We ran HSE06+D3 on H8N2IBr (P4mm) and found that its calculated band gap is 4.92 eV.

We ran hybrid DFT (HSE06) on the (10-10) surface of Mg2Eu (P63/mmc) (5.4 Å film) and found that its calculated band gap is 0.00 eV.

When the (110) surface of CuZnBi (F-43m) (10.9 Å film) is calculated with DFT (LDA), the calculated band gap is 0.00 eV.

We ran r2SCAN+SOC on Hf$_{3}$TiP$_{4}$ (11$\bar{2}$0) (P3m1) (9.0 Å thick) and found that its calculated band gap is 0.00 eV.

We ran hybrid DFT (HSE06) on Co$_{5}$PdHfGe$_{4}$ (Amm2) and found that its calculated band gap is 0.00 eV.

We ran r2SCAN+SOC on Ba$_{2}$SrAu$_{6}$ (P6/mmm) and found that its calculated band gap is 0.00 eV.

When TaNbNi (100) (Fddd) (5.0 Å thick) is calculated with DFT-PBEsol, the calculated band gap is 0.00 eV.

We ran DFT (r2SCAN) on the (001) surface of Ti3Zn2N (P4132) (6.8 Å film) and found that its calculated band gap is 0.00 eV.

We ran hybrid DFT (HSE06) on the (11-20) surface of LiLa2TaO6 (R-3) (11.3 Å film) (remark: doubtful: the cells may differ in a second way, such as a distortion that only some of them made, so their differences needn't come from the stated change) and found that its calculated band gap is 5.31 eV.

When CoAg$_{3}$Cu$_{2}$ (110) (C2/m) (10.3 Å thick) is calculated with DFT (r2SCAN), the calculated band gap is 0.00 eV.

When BaIn$_{2}$Ga (010) (Amm2) (5.0 Å thick) is calculated with hybrid DFT (HSE06), the calculated band gap is 0.00 eV.

We ran HSE12s on Ra$_{2}$TeF$_{2}$ (100) (I4/mmm) (4.4 Å thick) and found that its calculated band gap is 2.24 eV.

We ran HISS on the (11-20) surface of SrMg2Pt (R3m) (13.8 Å film) and found that its calculated band gap is 0.00 eV.

When AgCu (100) (P4/nmm) (5.7 Å thick) is calculated with DFT-PBEsol, the calculated band gap is 0.00 eV.

We ran DFT (LDA) on HfTi$_{2}$CrC$_{4}$ (C2/m) and found that its calculated band gap is 0.00 eV.

When Ti$_{3}$FeRh$_{2}$ (101) (P4/mmm) (5.6 Å thick) is calculated with DFT-PBEsol, the calculated band gap is 0.00 eV.

When Sr$_{2}$La$_{4}$Sn$_{3}$O$_{2}$ (101) (I4/mmm) (4.8 Å thick) is calculated with DFT (r2SCAN) (remark: doubtful: the gap is so narrow that the bands may be crossed or inverted), the calculated band gap is 0.05 eV.

We ran hybrid DFT (HSE06) on Fr$_{5}$HF$_{4}$ (I4/m) and found that its calculated band gap is 3.77 eV.

We ran HSE12 on a 2D slab of Ti$_{2}$Pt$_{3}$Se$_{10}$ (C2/m) (layer number N = 1) and found that its calculated band gap is 1.05 eV.

We ran DFT (r2SCAN) on a slab model of the (110) surface of Ti$_{4}$CuZn (~10 Å thick, outermost Cu replaced by Au) and found that its calculated band gap is 0.00 eV.

We ran HISS on TiCoAl (I4mm) and found that its calculated band gap is 0.00 eV.

When MgCdS$_{2}$ (Pmc2$_{1}$) is calculated with hybrid DFT (HSE06), the calculated band gap is 3.25 eV.

When Ga$_{2}$Al$_{6}$As$_{6}$BiSb (Cm) is calculated with OFR2, the calculated band gap is 0.00 eV.

When Ni$_{4}$Zn (R$\bar{3}$m) is calculated with hybrid DFT (HSE06), the calculated band gap is 0.00 eV.

When GaAlSeS (P3m1) is calculated with N12-SX, the calculated band gap is 2.31 eV.

We ran hybrid DFT (HSE06) on Hf$_{6}$Si$_{2}$P (10$\bar{1}$0) (P$\bar{6}$2m) (6.2 Å thick) and found that its calculated band gap is 0.00 eV.

We ran HSEsol on Cs$_{4}$TeHI (100) (I4mm) (14.1 Å thick) and found that its calculated band gap is 1.77 eV.

We ran hybrid DFT (HSE06) on CaMgIn (10$\bar{1}$0) (P$\bar{6}$2m) (20.7 Å thick) and found that its calculated band gap is 0.00 eV.

We ran HISS on Ag$_{2}$GaS$_{3}$ (010) (Cc) (12.0 Å thick) and found that its calculated band gap is 0.00 eV.

We ran DSH on Hf$_{2}$Ni$_{2}$AlAs (I$\bar{4}$2d) and found that its calculated band gap is 0.27 eV.

We ran DFT-PBEsol on SrS2O (Aea2) and found that its calculated band gap is 1.03 eV.

We ran DFT (r2SCAN) on WRuCu2 (P4/mmm) and found that its calculated band gap is 0.00 eV.